Simulation summary

## AgMg2InTe4 [I-42m]
MPB, on r2SCAN+rVV10 with the gap of HSE06 results
min. pitch of two adjacent waveguides operating at 1550 nm: 1517 nm

## AgHgSF [Pmma]
MPB, on r2SCAN with the gap of HSE06 results
min. pitch of two adjacent waveguides operating at 1550 nm: 1781 nm

## Ga3SiCN3 [Pm]
MPB, on r2SCAN with the gap of HSE06 results
min. pitch of two adjacent waveguides operating at 1550 nm: 1797 nm

## CuAlSnS4 [Imma]
MPB, on r2SCAN with the gap of HSE06 results
min. pitch of two adjacent waveguides operating at 1550 nm: 1350 nm

## AgBSe2 [Cc]
MPB, on r2SCAN+rVV10 with the gap of HSE06 results
min. pitch of two adjacent waveguides operating at 1550 nm: 1303 nm

## chalcopyrite In0.5Ga0.5P
MPB, on r2SCAN with the gap of HSE06 results
min. pitch of two adjacent waveguides operating at 1550 nm: 1189 nm

## Cd2ZnTe3 [Cc]
MPB, on r2SCAN with the gap of HSE06 results
min. pitch of two adjacent waveguides operating at 1550 nm: 1404 nm

## GaAlAsP [R3m]
MPB, on r2SCAN with the gap of HSE06 results
min. pitch of two adjacent waveguides operating at 1550 nm: 1250 nm

## Zn3Al2S6 [R3], gap: HSE06, wavelength: 1550, height: 310
an index that was given by hand results
remark: with an index that was given by hand
min. pitch of two adjacent waveguides operating at 1550 nm: 1987 nm
max. principal RI (λ = 1550 nm): 2.24

## monoclinic aluminum orthoniobate
MPB, on r2SCAN with the gap of HSE06 results
min. pitch of two adjacent waveguides operating at 1550 nm: 2479 nm

## AgCuHgSiSe4 [I-4]
MPB, on r2SCAN with the gap of HSE06 results
min. pitch of two adjacent waveguides operating at 1550 nm: 1192 nm

## ordered Ga0.25Al0.75P [P-43m]
MPB, on r2SCAN with the gap of HSE06 results
min. pitch of two adjacent waveguides operating at 1550 nm: 1364 nm

## SbSeS5 [P1]
MPB, on r2SCAN+rVV10 with the gap of HSE06 results
min. pitch of two adjacent waveguides operating at 1550 nm: 1528 nm

## ordered CdTe0.125Se0.875 [F-43m]
MPB, on r2SCAN with the gap of HSE06 results
min. pitch of two adjacent waveguides operating at 1550 nm: 1564 nm

## Cd2GeS4 [I-42m]
MPB, on r2SCAN+rVV10 with the gap of HSE06 results
min. pitch of two adjacent waveguides operating at 1550 nm: 1866 nm